Compound; Space group; Functional; Result
Y3CrS6; Pnnm; r2SCAN; "⟨V_Bader⟩(Y) 14.1 Å3; ⟨V_Bader⟩(Cr) 10.0 Å3; ⟨V_Bader⟩(S) 24.7 Å3"
Al2TlKBr8; R-3, no. 148; r²SCAN shifted to the HSE06 gap + spin-orbit coupling; "RI (long-wavelength limit) 1.79; high-frequency dielectric constant 3.21; n(589 nm) 1.83; double refraction at long wavelengths 0.012; optical birefringence at 589 nm 0.013; Abbe number Vd 30"
AuFrH2; R-3m, no. 166; r²SCAN+rVV10; "Bader partial charge averaged over Fr sites 0.83 e; Bader partial charge averaged over Au sites -0.23 e; Bader partial charge averaged over H sites -0.30 e"
TiPbO3; Cc, no. 9; r2SCAN; "Pb 6s electron count per atom (filled states) 1.7; mean energy of the filled lead 6s states measured from the valence band edge -5.44 eV; Pb 6p electron count per atom (filled states) 1.0; mean energy of the filled lead 6p states measured from the valence band edge -2.69 eV; Ti 3d electron count per atom (filled states) 2.0; mean energy of the filled titanium 3d states measured from the valence band edge -3.08 eV"